DFT results

## Ba3 In2 O6 (I4/mmm), under uniaxial strain of +1% in the [110] direction
PBEsol results
remark: without LO-TO splitting
highest zone-center phonon frequency: 564 cm-1

## Mg1 Pd1 Zn1 Zr1 (F$\bar{4}$3m)
PBEsol results
remark: without LO-TO splitting
highest zone-center phonon frequency: 263 cm-1

## Be1 Se2 Te3 Zn4 (Cm), at 1 gigapascals
r2SCAN results
remark: without LO-TO splitting
highest zone-center phonon frequency: 480 cm-1

## Nb1 W3 (P4/mmm)
PBEsol results
remark: without LO-TO splitting
highest zone-center phonon frequency: 258 cm-1

## Ca2 O4 Si1 (Fddd)
rigid-ion Morse (force field) results
remark: without LO-TO splitting
highest zone-center phonon frequency: 926 cm-1

## Pd2 Pt1 Sc1 (P4/mmm), at 10 gigapascals
r2SCAN results
remark: without LO-TO splitting
highest zone-center phonon frequency: 240 cm-1

## Cd4 S5 Te2 Zn3 (R3m), at 3 gigapascals
r2SCAN results
remark: without LO-TO splitting
highest zone-center phonon frequency: 342 cm-1

## Au1 Y3 Zn2 (P4/mmm)
HISS results
remark: without LO-TO splitting
highest zone-center phonon frequency: 160 cm-1